low-density amorphous InGaZnO4 (5.53 g/cm³), O atom (bonded to 1 Ga and 3 Zn at 1.86 to 2.08 Å), melt-quench model no. 1, without defects by HSE06 on r2SCAN geometries (remark: such values missed their lab check; a learned potential made the glass) -> electric quadrupole coupling constant C_Q of the O-17 nucleus -2.53 MHz